Simulation summary

Crystal; Space group; System; Functional; Remark; Result
Al2Sn2Se5; C2/m; 119Sn Mössbauer spectrum; r2SCAN+rVV10; -; "isomer shift (IS) at the Sn site relative to CaSnO3 or SnO2 3.65 mm/s; electric quadrupole splitting at the tin nucleus 0.21 mm/s; Sn-site Vzz -2.43 ×10²¹ V/m²; Sn-site field-gradient asymmetry parameter 0.42"
rhombohedral MnBi6Se10; R-3m; -; HSE06; -; theoretical bandgap 0.88 eV
orthorhombic Ru5CoSc6; Immm; -; r²SCAN; metallic, and in good metals electrons carry most of the heat; "ratio of bulk modulus to shear modulus 2.41; longitudinal sound velocity vL 5.47 km/s; shear-wave speed cs 2.82 km/s; vm 3.16 km/s; ΘD 372 K; minimum phonon thermal conductivity 0.97 W/mK"
CaAl2GeO6; C2/c; -; r2SCAN+SOC; -; "SOC-induced valence-band spin splitting 0.00 meV; linear-in-k valence-band spin-splitting parameter 0.00 eV Å; SOC-induced conduction-band spin splitting 0.00 meV; spin-splitting coefficient αCB 0.00 eV Å"
monoclinic RuThBa2O6; C2/m; -; r2SCAN shifted to the HSE06 gap; -; "refractive index in the long-wavelength limit 2.20; high-frequency dielectric constant 4.84; n at 589 nm 2.25; birefringence in the long-wavelength limit 0.033; birefringence at a wavelength of 589 nm 0.117; lowest photon energy with direct absorption coefficient α_dir ≥ 1 μm⁻¹ 1.93 eV"
orthorhombic Mo6Ta5Zr; Immm; -; r²SCAN; -; "λ_dip (reflectance) 470 nm; reflectance at the local minimum of the reflection spectrum 48 %"
tetragonal Ni2MoV; P4/mmm; -; r²SCAN; -; "interband ε2 at 0.5 eV 86; interband ε2 at 0.75 eV 61; interband ε2 at 1 eV 61; interband ε2 at 1.25 eV 45; interband ε2 at 1.5 eV 37; interband ε2 at 2 eV 28"
monoclinic CrBiCsCl6; C2; -; HSE06; -; "theoretical Eg^dir 3.28 eV; theoretical band gap in the presence of spin-orbit coupling 3.05 eV"